DFT results

[r2SCAN+SOC] Ir1 Si3 Y1(100) surface (I4mm), 4.2 Å thick (remark: doubtful: it includes the strain energy of another functional's geometry): E_surf = 1.4 J m-2
[DFT (PBEsol)] Al1 Mg1 Pt2(100) surface (I4/mmm), 10.2 Å thick: E_surf = 1.6 J m-2
[HSE06 hybrid DFT] Ti1 W3(0001) surface (R3̄m), 5.5 Å thick (remark: doubtful: it includes the strain energy of another functional's geometry): E_surf = 3.7 J m-2
[OFR2] Cu1 H2 Ti2(100) surface (I4/mmm), 9.3 Å thick (remark: doubtful: it includes the strain energy of another functional's geometry): E_surf = 1.9 J m-2
[optB88-vdW] CsSrBiBr6 (P312), (11-20) surface, 15.3 Å film (remark: doubtful: it includes the strain energy of another functional's geometry): E_surf = 0.2 J m-2
[DFT (PBEsol)] Ta1 W6(101̄0) surface (R3̄), 6.8 Å thick: E_surf = 3.8 J m-2
[HSE06 hybrid DFT] Zr2N (I41/amd), (001) surface, 9.5 Å film (remark: doubtful: it includes the strain energy of another functional's geometry): E_surf = 1.9 J m-2
[r2SCAN meta-GGA] orthorhombic YInO₃(001) surface, 5.5 Å thick: E_surf = 1.4 J m-2
[HISS] Pd1 Sb1 Zr1(001) surface (Pnma), 11.9 Å thick (remark: doubtful: it includes the strain energy of another functional's geometry): E_surf = 1.7 J m-2
[BEEF-vdW] MgSc5Zn4 (P4/mmm), (101) surface, 9.7 Å film (remark: doubtful: it includes the strain energy of another functional's geometry): E_surf = 1.4 J m-2
[r2SCAN meta-GGA] Mo1 Pd1 Ta2(110) surface (P4/mmm), 4.6 Å thick: E_surf = 2.3 J m-2
[DFT-LDA] Be1 Cd1 O2(110) surface (I4̄2d), 9.8 Å thick (remark: doubtful: it includes the strain energy of another functional's geometry): E_surf = 1.5 J m-2
[PET-MAD-S 1.6 (machine-learned potential)] Li1 Ni2 Si1(110) surface (Fm3̄m), 3.9 Å thick: E_surf = 1.3 J m-2
[HSE06 hybrid DFT] Ga2 N1 Ti3(001) surface (P4₁32), 6.8 Å thick (remark: doubtful: it includes the strain energy of another functional's geometry): E_surf = 2.2 J m-2
[PET-MAD-S 1.6 (machine-learned potential)] Ag2 S5 Sr2 Zr1(010) surface (C2/m), 3.9 Å thick: E_surf = 0.5 J m-2
[GAM] Mn1 Ni6 Pt5(010) surface (Cmmm), 16.8 Å thick (remark: doubtful: it includes the strain energy of another functional's geometry): E_surf = 1.7 J m-2
[DFT (PBEsol)] Fe3 Pt1(100) surface (I4/mmm), 5.5 Å thick: E_surf = 2.6 J m-2
[DFT (PBEsol)] CsPbBr3 (Cmcm), (100) surface, 6.7 Å film: E_surf = 0.2 J m-2
[HSE06 hybrid DFT] Pt2 Sr1 Zr1(110) surface (P4/mmm), 9.6 Å thick (remark: doubtful: it includes the strain energy of another functional's geometry): E_surf = 0.9 J m-2
[HSE06 hybrid DFT] O4 Pt3(111) surface (Pm3̄n), 6.4 Å thick (remark: doubtful: it includes the strain energy of another functional's geometry): E_surf = 1.8 J m-2
[r2SCAN meta-GGA] Al1 Mn5 Nb4(110) surface (P4/mmm), 6.4 Å thick (remark: doubtful: it includes the strain energy of another functional's geometry): E_surf = 2.0 J m-2
[HSE06 hybrid DFT] Pb5 Se2 Te3(100) surface (I4/mmm), 6.7 Å thick (remark: doubtful: it includes the strain energy of another functional's geometry): E_surf = 0.5 J m-2
[HSE06 hybrid DFT] As1 P1 Rh1(100) surface (P2₁), 16.2 Å thick (remark: doubtful: it includes the strain energy of another functional's geometry): E_surf = 1.2 J m-2
[HSE06 hybrid DFT] La5AuSn2 (Pbam), (010) surface, 12.8 Å film (remark: doubtful: it includes the strain energy of another functional's geometry): E_surf = 0.9 J m-2
[r2SCAN meta-GGA] Ba1 Ga3 Mg1(100) surface (I4̄m2), 13.5 Å thick: E_surf = 0.8 J m-2
[HSE06 hybrid DFT] As1 Cs1 Pb1(010) surface (R3m), 6.5 Å thick: E_surf = 0.3 J m-2
[BLYP] Cd4 Hg1 S2 Se3(112̄0) surface (R3m), 6.4 Å thick (remark: doubtful: it includes the strain energy of another functional's geometry): E_surf = 0.2 J m-2
[PET-OMat-S (machine-learned potential)] Nb2 Ru5 Ti3(110) surface (P4/mmm), 8.7 Å thick: E_surf = 2.3 J m-2
[HSE06 hybrid DFT] Hf2C (Fd-3m), (001) surface, 13.8 Å film (remark: doubtful: it includes the strain energy of another functional's geometry): E_surf = 2.0 J m-2
[r2SCAN meta-GGA] Ag1 Al5 Ni4(110) surface (P4/mmm), 8.1 Å thick: E_surf = 1.6 J m-2
[DFT (PBEsol)] Cd2 Dy1(112̄0) surface (P6/mmm), 7.4 Å thick: E_surf = 1.1 J m-2
[PET-OMat-S (machine-learned potential)] Ag4Zn5 (I4/mmm), (100) surface, 12.4 Å film: E_surf = 0.8 J m-2